* amorphous Si3N4 with surface densities of 4.3 NH2 and 4.3 NH per nm², HfI4 adsorbed on a full inhibitor layer of acetic acid (bound by AcOH + NH2* → C2H3O2* + NH3; 4.3 per nm²), surface cell area 1.16 nm²: transition-state theory on HSE06-D3(BJ)//r2SCAN+rVV10 (remark: not checked against measurements; one patch of a glass that a learned potential made; the slab has a lower form; with estimated vibrations) Arrhenius activation energy of molecular desorption (250 °C) 1.64 eV, log10 of the rate constant of molecular desorption in s⁻¹ (150 °C) -0.3, log10 of the rate constant of molecular desorption in s⁻¹ (250 °C) 3.4, log10 of the rate constant of molecular desorption in s⁻¹ (350 °C) 5.9
* clean Cu(111) surface, Hf(NO3)4 adsorbed on a full inhibitor layer of acetic acid (bound by AcOH → C2H3O2* + ½ H2; 6.7 per nm²), less one molecule per cell,, surface cell area 1.48 nm²: transition-state theory on r2SCAN+rVV10 (remark: not checked against measurements; with estimated vibrations) Arrhenius activation energy of molecular desorption (250 °C) 0.76 eV, log10 of the prefactor of molecular desorption in s⁻¹ (250 °C) 17.7, log10 of the rate constant of molecular desorption in s⁻¹ (150 °C) 8.6, log10 of the rate constant of molecular desorption in s⁻¹ (250 °C) 10.3, log10 of the rate constant of molecular desorption in s⁻¹ (350 °C) 11.5
* Cu2O(100) surface bearing 5.6 bridging OH groups per nm², representing the native oxide of copper, H2O adsorbed on a full inhibitor layer of aniline (bound by aniline + OH* → C6H6N* + H2O; 4.2 per nm²), surface cell area 1.43 nm²: transition-state theory on optB88-vdW//r2SCAN+rVV10 (remark: r2SCAN+rVV10 missed its lab check on layers' densities and losses) Arrhenius activation energy of molecular desorption (250 °C) 0.32 eV, log10 of the rate constant of molecular desorption in s⁻¹ (150 °C) 12.0, log10 of the rate constant of molecular desorption in s⁻¹ (250 °C) 12.8
* amorphous WO3 with 4.1 OH/nm² (model of the native oxide on W), methoxo(methyl)bis(methylcyclopentadienyl)hafnium adsorbed, surface cell area 1.46 nm²: transition-state theory on rev-vdW-DF2//r2SCAN+rVV10 (remark: not checked against measurements; one patch of a glass that a learned potential made) Arrhenius activation energy of molecular desorption (250 °C) 1.02 eV, log10 of the rate constant of molecular desorption in s⁻¹ (150 °C) 9.0, log10 of the rate constant of molecular desorption in s⁻¹ (250 °C) 11.4, log10 of the rate constant of molecular desorption in s⁻¹ (350 °C) 12.9
* a-TiO2 (4.1 OH/nm²), MoCl5 adsorbed on a full inhibitor layer of aniline (bound by aniline + OH* → C6H6N* + H2O; 2.7 per nm²), less one molecule per cell,, surface cell area 1.46 nm²: transition-state theory on r2SCAN+rVV10 (remark: not checked against measurements; one patch of a glass that a learned potential made; with estimated vibrations) Arrhenius activation energy of molecular desorption (400 °C) 1.72 eV, log10 of the prefactor of molecular desorption in s⁻¹ (400 °C) 18.6, log10 of the rate constant of molecular desorption in s⁻¹ (250 °C) 2.0, log10 of the rate constant of molecular desorption in s⁻¹ (400 °C) 5.7, log10 of the rate constant of molecular desorption in s⁻¹ (550 °C) 8.0
* a-HfO2 (6.7 OH/nm²), bis(ethylcyclopentadienyl)ruthenium adsorbed on a full inhibitor layer of butanethiol (bound by BuSH + OH* → C4H9S* + H2O; 3.3 per nm²), less one molecule per cell,, surface cell area 1.19 nm²: transition-state theory on r2SCAN+rVV10 (remark: not checked against measurements; one patch of a glass that a learned potential made; with estimated vibrations) Arrhenius activation energy of molecular desorption (250 °C) 0.94 eV, log10 of the prefactor of molecular desorption in s⁻¹ (250 °C) 18.2, log10 of the rate constant of molecular desorption in s⁻¹ (150 °C) 7.1, log10 of the rate constant of molecular desorption in s⁻¹ (250 °C) 9.2, log10 of the rate constant of molecular desorption in s⁻¹ (350 °C) 10.6
* a-Al2O3 (7.2 OH/nm²), bis(ethylcyclopentadienyl)ruthenium adsorbed on a full inhibitor layer of acetic acid (bound by AcOH + OH* → C2H3O2* + H2O; 5.4 per nm²), surface cell area 1.11 nm²: transition-state theory on HSE06-D3(BJ)//r2SCAN+rVV10 (remark: not checked against measurements; crowded by its periodic images; one patch of a glass that a learned potential made; the reference layer relaxed to a lower form; the slab has a lower form; with estimated vibrations) Arrhenius activation energy of molecular desorption (250 °C) 0.74 eV, log10 of the rate constant of molecular desorption in s⁻¹ (150 °C) 9.4, log10 of the rate constant of molecular desorption in s⁻¹ (250 °C) 11.1, log10 of the rate constant of molecular desorption in s⁻¹ (350 °C) 12.2
* NH2/OH/NH-terminated amorphous Si2N2O (1.7, 3.4 and 3.4 groups/nm², respectively), (tert-butyl)phosphine adsorbed, surface cell area 1.18 nm²: transition-state theory on rev-vdW-DF2//r2SCAN+rVV10 (remark: not checked against measurements; one patch of a glass that a learned potential made; the slab has a lower form) Arrhenius activation energy of molecular desorption (250 °C) 0.37 eV, log10 of the rate constant of molecular desorption in s⁻¹ (150 °C) 11.7, log10 of the rate constant of molecular desorption in s⁻¹ (250 °C) 12.6
* amorphous SiO2 with 4.1 OH per nm², bis(cyclopentadienyl)dimethylhafnium adsorbed on a full inhibitor layer of trimethoxy(propyl)silane (bound by Si(nPr)(OMe)3 + H* → SiC5H13O2* + CH4O; 2.8 per nm²), less one molecule per cell,, 1.45 nm² cell: transition-state theory on ωB97M-V//r2SCAN+rVV10 (remark: not checked against measurements; one patch of a glass that a learned potential made; the slab has a lower form; with estimated vibrations) Arrhenius activation energy of molecular desorption (250 °C) 0.78 eV, log10 of the rate constant of molecular desorption in s⁻¹ (150 °C) 8.5, log10 of the rate constant of molecular desorption in s⁻¹ (250 °C) 10.3, log10 of the rate constant of molecular desorption in s⁻¹ (350 °C) 11.5
* clean Mo(110) surface, MoCl5 adsorbed on a full inhibitor layer of benzenethiol (bound by PhSH → C6H5* + S* + ½ H2; 2.0 per nm²), surface cell area 1.54 nm²: transition-state theory on r2SCAN+rVV10 (remark: not checked against measurements; with estimated vibrations) Arrhenius activation energy of molecular desorption (400 °C) 2.69 eV, log10 of the prefactor of molecular desorption in s⁻¹ (400 °C) 18.1, log10 of the rate constant of molecular desorption in s⁻¹ (250 °C) -7.9, log10 of the rate constant of molecular desorption in s⁻¹ (400 °C) -2.1, log10 of the rate constant of molecular desorption in s⁻¹ (550 °C) 1.6
* clean Si0.5Ge0.5(100)-p(2×2) with buckled dimers, GeH4 adsorbed, surface cell area 1.22 nm²: transition-state theory on optB88-vdW//r2SCAN+rVV10 (remark: not checked against measurements; one random arrangement of the alloy) Arrhenius activation energy of molecular desorption (250 °C) 0.34 eV, log10 of the rate constant of molecular desorption in s⁻¹ (150 °C) 10.7, log10 of the rate constant of molecular desorption in s⁻¹ (250 °C) 11.5, log10 of the rate constant of molecular desorption in s⁻¹ (350 °C) 12.0, log10 of the rate constant of molecular desorption in s⁻¹ (450 °C) 12.4
* clean Ru(0001) surface, bis(ethylcyclopentadienyl)ruthenium adsorbed on a full inhibitor layer of butanethiol (bound by BuSH → C4H9S* + ½ H2; 5.7 per nm²), less one molecule per cell,, surface cell area 1.57 nm²: transition-state theory on optB88-vdW//r2SCAN+rVV10 (remark: not checked against measurements; with estimated vibrations) Arrhenius activation energy of molecular desorption (250 °C) 0.81 eV, log10 of the rate constant of molecular desorption in s⁻¹ (150 °C) 8.6, log10 of the rate constant of molecular desorption in s⁻¹ (250 °C) 10.4, log10 of the rate constant of molecular desorption in s⁻¹ (350 °C) 11.7
* clean W(110) surface, WCl5 adsorbed on a full inhibitor layer of bis(dimethylamino)dimethylsilane (bound by SiMe2(NMe2)2 → SiC4H12N* + C2H6N*; 1.3 per nm²), surface cell area 1.48 nm²: transition-state theory on r2SCAN+rVV10 (remark: not checked against measurements; it binds more strongly between the inhibitors; the adsorbed precursor is ionized, so this holds only at about one per cell; with estimated vibrations) Arrhenius activation energy of molecular desorption (400 °C) 1.34 eV, log10 of the prefactor of molecular desorption in s⁻¹ (400 °C) 17.0, log10 of the rate constant of molecular desorption in s⁻¹ (250 °C) 4.0, log10 of the rate constant of molecular desorption in s⁻¹ (400 °C) 7.0, log10 of the rate constant of molecular desorption in s⁻¹ (550 °C) 8.8
* H/Si(100)-(2×1) at one H per dimer atom, bis(cyclopentadienyl)ruthenium adsorbed, surface cell area 1.18 nm²: transition-state theory on optB88-vdW//r2SCAN+rVV10 (remark: not checked against measurements) Arrhenius activation energy of molecular desorption (250 °C) 0.59 eV, log10 of the rate constant of molecular desorption in s⁻¹ (150 °C) 9.2, log10 of the rate constant of molecular desorption in s⁻¹ (250 °C) 10.6, log10 of the rate constant of molecular desorption in s⁻¹ (350 °C) 11.5, log10 of the rate constant of molecular desorption in s⁻¹ (450 °C) 12.1
* a-Ta2O5 (4.7 OH/nm²), tetrakis(tert-butoxo)hafnium adsorbed, surface cell area 1.27 nm²: transition-state theory on HSE06-D3(BJ)//r2SCAN+rVV10 (remark: not checked against measurements; crowded by its periodic images; one patch of a glass that a learned potential made; the slab has a lower form) Arrhenius activation energy of molecular desorption (250 °C) 2.39 eV, log10 of the rate constant of molecular desorption in s⁻¹ (150 °C) -6.5, log10 of the rate constant of molecular desorption in s⁻¹ (250 °C) -1.0, log10 of the rate constant of molecular desorption in s⁻¹ (350 °C) 2.7, log10 of the rate constant of molecular desorption in s⁻¹ (450 °C) 5.3
* bare TiN(100) slab, (2,4-dimethylpentadienyl)(ethylcyclopentadienyl)ruthenium adsorbed on a full inhibitor layer of aniline (bound by aniline → C6H6N* + ½ H2; 4.5 per nm²), less one molecule per cell,, surface cell area 1.78 nm²: transition-state theory on r2SCAN+rVV10 (remark: not checked against measurements; its electronic state is in doubt; with estimated vibrations) Arrhenius activation energy of molecular desorption (250 °C) 0.65 eV, log10 of the prefactor of molecular desorption in s⁻¹ (250 °C) 18.9, log10 of the rate constant of molecular desorption in s⁻¹ (150 °C) 11.2, log10 of the rate constant of molecular desorption in s⁻¹ (250 °C) 12.7
* bare C54-TiSi2(001), MoO2Cl2 adsorbed on a full inhibitor layer of 3-hexyne (bound by hexyne → C6H9* + H*; 2.6 per nm²), less one molecule per cell,, 1.57 nm² cell: transition-state theory on optB88-vdW//r2SCAN+rVV10 (remark: not checked against measurements; its electronic state is in doubt; the slab has a lower form; with estimated vibrations) Arrhenius activation energy of molecular desorption (400 °C) 4.37 eV, log10 of the rate constant of molecular desorption in s⁻¹ (250 °C) -24.3, log10 of the rate constant of molecular desorption in s⁻¹ (400 °C) -14.8, log10 of the rate constant of molecular desorption in s⁻¹ (550 °C) -8.9